Simulation summary

Within ωB97X-D3(BJ), the transition state of the gas-phase protolysis Ru(acac)3 + HI → Ru(acac)2I + Hacac (doublet path; Hacac: acetylacetone (enol), acac: acetylacetonate) is found to have a H-O distance (forming bond) of 1.01 Å and a H-O Mayer bond order (forming bond) of 0.79.
the reactant complex of the gas-phase protolysis Al(CH3CH(CH3)O)(CH3)2 + CH3C(O)OH → Al(CH3C(O)O)(CH3)2 + CH3CH(CH3)OH (multiplicity: singlet) was studied in ωB97X-D3(BJ), where its H-O distance (bond that the reaction forms) equals 2.50 Å and its H-O Mayer bond order (bond that the reaction forms) equals 0.00.
the reactant complex of the gas-phase silylation Cu(dmap)2 + SiHCl3 → Cu(SiCl3)(dmap) + Hdmap (doublet; Hdmap: 1-dimethylamino-2-propanol, dmap: 1-dimethylamino-2-propoxide) was studied in ωB97X-D3(BJ), where its H-O distance (bond that the reaction forms) equals 2.46 Å and its H-O Mayer bond order (bond that the reaction forms) equals 0.00.